1. F adsorbed on clean Ge(100)-p(2×2) with tilted dimers, 4.7 atoms/nm², reaction 1/2 F2(g) → F(surface), 1.28 nm² slab cell: HSE06//r²SCAN+rVV10 (remark: r2SCAN+rVV10 missed its lab check on metals) mean energy of reaction for building up this coverage from zero -3.66 eV, ΔEr averaged over the coverage interval starting at 3.1 nm⁻² and ending at this coverage -3.64 eV
2. perovskite SrTiO3 with 1 La for Sr and 1 Al for Ti in 4 formula units, lowest arrangement found, (001) film at +3% biaxial strain, space group P1, pseudocubic axes a ≤ b, single domain at 0 K and fixed strain: DFT (LDA) (remark: the same calculation in r2SCAN+rVV10 missed its lab check; for one orientation of the dopants; the cell is polar, so this may be a frozen ferroelectric's response; omits the quantum motion that keeps real SrTiO3 non-polar) lowest principal static dielectric constant 42.6, intermediate principal static dielectric constant 86.5, highest principal value of the static permittivity tensor 120
3. formation of the C₂H₂⁺/F⁻ ion pair in electron collisions with free CHF=CH molecules, parent molecule: 2-fluorovinyl radical: B2GP-PLYP-D3(BJ)//ωB97X-D3(BJ) (remark: not checked against measurements) 0 K thermochemical limit for the reaction 9.75 eV
4. WRh3 (P63/mmc): r²SCAN + Boltzmann transport (remark: this method missed its lab check) a-axis phonon-limited resistivity at 295 K 22.8 micro-ohm cm, ρph along the c axis at 295 K 18.8 micro-ohm cm, ρph,avg at 295 K (average over directions) 21.2 micro-ohm cm
5. ZB GaAs, Te_As, q = +1: DFT-r2SCAN Te self-force constant (same in all directions) 8.6 eV/Å²
6. the reaction B2* → 2 B* on Ir(111): RPBE//rev-vdW-DF2 reaction barrier measured from the adsorbed reactant 0.76 eV
7. amorphous Si₃N₄ with 4.3×10¹⁴ cm⁻² NH₂ and 4.3×10¹⁴ cm⁻² NH, reaction N-H* + RuCpEt(CO)2 → N-Ru(C5H5)(CO)2* + C2H6 (RuCpEt(CO)2 = dicarbonyl(cyclopentadienyl)(ethyl)ruthenium), at a gas pressure of 10 Pa, in a 1.16 nm² simulation cell: transition-state theory on rev-vdW-DF2//r²SCAN+rVV10 (remark: this method missed its lab check on sticking probabilities; its edge-sharing tetrahedra may be unusually reactive; one patch of a glass that a learned potential made; the slab has a lower form; with estimated vibrations) base-10 logarithm of the unimolecular rate constant from the adsorbed state in s⁻¹ at 250 °C -8.7
8. polar orthorhombic (Pca21) Hf0.5Zr0.5O2 with Al on 12.5% of the cation sites, Ge on 6.25% of the cation sites and compensating vacancies on 3.12% of the O sites, stress-free, one quasi-random Hf13Zr13Al4Ge2O62 cell, lowest unconstrained path found for polarization reversal in 32 formula units: HSE06 on r²SCAN+rVV10 geometries (remark: not checked against measurements; the polar phase is strongly distorted; the path passes a structure below both polar states) ferroelectric switching barrier 3.0 meV per formula unit